When the (1 0 5) surface of Ir₂Si₂Y (I4/mmm, #139) is calculated with GGA-PBEsol, the electron work function is 4.1 eV.

We ran GGA-PBEsol on the (0001) surface of AlB₆Nb₂ (P6/mmm, #191) and found that its electron work function is 4.7 eV.